Computed values

We ran optB88-vdW//r²SCAN+rVV10 on the reaction Si(nPr)(OMe)3 → SiC5H13O2* + CH2O* + H* (in which further bonds part too; Si(nPr)(OMe)3 = trimethoxy(propyl)silane) on clean (110) surface of molybdenum (1.12 nm² supercell) (remark: not checked against measurements; other bonds change too) and found that its reaction energy (from the separated reactants to the adsorbed products, with the surface annealed) is -2.95 eV.

When the reaction O-H* + GeCl4 → O-GeCl3* + HCl on amorphous SiO2 with 4.1×10¹⁴ OH/cm² (1.45 nm² supercell) is calculated with rev-vdW-DF2//r²SCAN+rVV10 (remark: not checked against measurements; one patch of a glass that a learned potential made; the slab has a lower form), the reaction energy (from the separated reactants to the adsorbed products) is -0.11 eV, the reaction energy (from the separated reactants to the separated products) is 0.21 eV and the desorption energy of the gaseous product is 0.32 eV.

When the reaction CHCHCHCO* + O* → CCHCHCO* + OH* on Ru(0001) is calculated with optB88-vdW//rev-vdW-DF2 (remark: not checked against measurements), the reaction energy (each species adsorbed separately) is 0.36 eV.

When the reaction CoCp2* + O* → Co(cyclo[CCHCHCHCH])(Cp)* + OH* on Co(0001) is calculated with rev-vdW-DF2 (remark: this method puts whole depositions too far uphill), the reaction energy (each species adsorbed separately) is -1.31 eV.

When the reaction AlMe3 → C3H8Al* + H* (by C-H scission; AlMe3 = trimethylaluminium) on model native oxide of Cu: Cu2O(100), bridging OH coverage 5.6 per nm² (1.43 nm² supercell) is calculated with r²SCAN+rVV10 (remark: not checked against measurements), the reaction energy (from the separated reactants to the adsorbed products) is -1.03 eV.

When the reaction Ru(CH2C(CH)CH2)* → Ru* + CH2C(CH)CH2* on Ru/Si-terminated CsCl-type RuSi(110) is calculated with optB88-vdW//rev-vdW-DF2 (remark: this method puts whole depositions too far uphill), the reaction energy (each species adsorbed separately) is 1.11 eV.

When the reaction SiN(CH3)2* → N(CH3)2* + Si* on Si-terminated C54-TiSi2(111) is calculated with r²SCAN+rVV10//rev-vdW-DF2 (remark: not checked against measurements; the surface itself rearranges), the reaction energy (each species adsorbed separately) is -0.23 eV.

When CH3NCCH2* → CH3N* + CH2C* on Al/Sc-terminated Al3Sc(111) is calculated with optB88-vdW//rev-vdW-DF2 (remark: not checked against measurements), the reaction energy (each species adsorbed separately) is -0.62 eV.

When the etch step (*Si)(*SiF)2SiF + F(g) → (*SiF)2SiF2 + *Si• (F• breaking the Si-Si back bond) on Si(110) covered by 1 ML F (one per top Si atom) (1.25 nm² surface cell) is calculated with RPBE//r²SCAN+rVV10 (remark: not checked against measurements), the reaction energy (from the separated reactants to the product) is -3.21 eV.

We ran RPBE//r²SCAN+rVV10 on the reaction OH* + H* → O* + H2(g) (elimination from an adsorbed fragment; the group's H leaves with the other site's H) at two neighbouring top atoms (Ga-OH and Ga-H) on (0001) surface of GaN, hydrogen-terminated away from the reaction site (H adatoms at 0.75 per surface atom, 1.05 nm² cell) (remark: not checked against measurements; the surface rearranged as it relaxed) and found that its reaction energy (to the separated products) is 0.96 eV, its reaction energy (to the adsorbed products, before desorption) is 1.03 eV and its desorption energy of the gaseous product is -0.07 eV.

We ran optB88-vdW//rev-vdW-DF2 on the reaction of adsorbed Nb(CH3)2 with adsorbed H to form adsorbed Nb(CH3) and adsorbed CH4 on the Si-terminated (10-12) facet of NbSi2 (remark: this method puts whole depositions too far uphill; a bond is so stretched that an adsorbate may be little more than its pieces) and found that its reaction energy (each species adsorbed separately) is -0.10 eV.

When the reaction CH2OH* → CH2* + OH* on Si-terminated NiSi2(111) is calculated with rev-vdW-DF2 (remark: not checked against measurements), the reaction energy (each species adsorbed separately) is -0.88 eV.

We ran r²SCAN+rVV10//rev-vdW-DF2 on the conversion of adsorbed MoF5 and adsorbed SiCl3 into adsorbed MoF4 and adsorbed SiCl3F on Si-terminated tetragonal MoSi2(112) (remark: this method puts whole depositions too far uphill) and found that its reaction energy (each species adsorbed separately) is 0.32 eV.

We ran optB88-vdW//rev-vdW-DF2 on the ring-opening step cyclo[CCHCHCHCH]* -> CHCHCHCHC* on the Ni(111) surface (remark: not checked against measurements) and found that its reaction energy (each species adsorbed separately) is -0.23 eV.

When the reaction Rh(CO)4* → Rh(CO)3* + CO* on Rh(111) precovered with 4.0 O per nm² (1.01 nm² cell) is calculated with r²SCAN+rVV10//rev-vdW-DF2 (remark: this method puts whole depositions too far uphill; a ligand is bound by another atom than usual; the layer rearranges into a higher form than its reference, and a lower one may exist; the search may have missed a lower arrangement of the layer; the slab's lower magnetic state isn't used), the reaction energy (each species adsorbed separately) is -0.57 eV.

We ran HSE06-D3(BJ)//r²SCAN+rVV10 on the reaction O-H* + MoO2Cl2 → O-MoO2Cl* + HCl at a full inhibitor layer of butanal (bound by butanal + H* → C4H9O*; 3.0 per nm²) on hydroxylated monoclinic ZrO2(-111) facet bearing 4.5 bridging OH groups per square nanometer (1.33 nm² supercell) (remark: not checked against measurements; other bonds change too) and found that its reaction energy (from the separated reactants to the separated products) is -0.99 eV.